amorphous InGaZnO4, O atom (bonded to 2 Ga and 3 Zn; to 2 Ga and 2 Zn without the defect; 3.16 Å from the defect) at an O vacancy holding one H (charge -1; as H on metal; the missing O was bonded to 1 In and 3 Zn; nearest metals In at 1.4 Å, Zn at 2.2 Å, Zn at 2.4 Å, Zn at 3.0 Å and In at 3.2 Å) by DFT-r2SCAN (remark: such values missed their lab check; a learned potential made the glass; metals trap two of the electrons, and in HSE06 such forms are almost never as stable as charge +1; includes a lasting rearrangement of the glass) → ¹⁷O QCC (C_Q) -2.09 MHz, asymmetry parameter of the nuclear quadrupole interaction 0.47